DFT results

magnesium iron germanide (MgFeGe) (P4/nmm, No. 129) was studied in DFT-PBE, where its largest atomic moment equals 1.58 μB, its magnetisation equals 0.00 T, its size of the spin polarisation at Fermi level equals 0.0 % and its lead of parallel spins over the best other order equals -24 meV per magnetic atom.

Fr5Pb2F9 (I4/mmm) was studied in DFT-r2SCAN, where its density equals 6.66 g/cm³ and its energy above competing phases equals 18 meV/atom.

Ag2Tl2SiS4 (Fddd, No. 70) was studied in DFT-HSE06, where its calculated least direct gap equals 2.09 eV.

Within DFT-PBE, the Ni-Cu compound Ni7Cu (P-6m2, No. 187) is found to have a largest atomic moment of 0.66 μB, a magnetisation of 0.53 T, a size of the spin polarisation at Fermi level of 78 % and a lead of parallel spins over the best other order of 33 meV per magnetic atom.

Within DFT-r2SCAN, strontium iron nitride (Sr2FeN2) (I4/mmm, No. 139) is found to have a largest atomic moment of 2.95 μB and a magnetisation of 0.50 T.

scheelite-type ReAgO4 was studied in r2SCAN+rVV10, where its shear modulus equals 16 GPa and its Young's modulus equals 44 GPa.

the Sc-Rh-Al compound Sc2RhAl3 (R-3m, No. 166) was studied in the RPA on formation and cohesion (on PBEsol's orbitals), where its formation energy by the RPA equals -0.73 eV per atom and its cohesive energy by the RPA equals 4.45 eV per atom.

Within DFT-PBE, Cs5Na3Se4 (R3) is found to have a density of 3.36 g/cm³, an energy above competing phases of 68 meV/atom and a cohesive energy of 2.48 eV/atom.

Within r2SCAN+U, nickel manganese oxide (Ni4MnO5) (I4/m, No. 87) is found to have a magnetic moment of 0.00 μB/atom.

Within r2SCAN+rVV10, ThAcPSe3 (P2_1/m, No. 11) is found to have a magnetic moment of 0.00 μB/atom.

Within DFT-PBE, chromium cobalt nickel arsenide (Cr2CoNiAs4) (Pmna, No. 53) is found to have a magnetic moment of 0.00 μB/atom.

Within an optimally tuned hybrid (PBE-based, with a spin-orbit correction), barium bismuth tantalum oxide (Ba2BiTaO6) (I4/m, No. 87) is found to have a calculated excess of the least direct gap over the band gap, by the optimally tuned hybrid of 0.00 eV.

Within r2SCAN+rVV10, LiGeBO4 (I-4, No. 82) is found to have a formation energy of -2.30 eV/atom.

lanthanum aluminum vanadium oxide (La2AlVO6) (P2_1/c, No. 14) was studied in r2SCAN+U, where its energy above competing phases equals 10 meV/atom.

rubidium sodium nickel fluoride (RbNaNi2F6) (R32, No. 155) was studied in r2SCAN+rVV10, where its magnetic moment equals 0.00 μB/atom.

monoclinic Ag2CO3 was studied in optB86b-vdW, where its formation energy equals -0.81 eV/atom. Measurements on Ag2CO3 (P21/m) find a formation enthalpy of -506.14 kJ/mol, or -0.8743 eV/atom (298 K).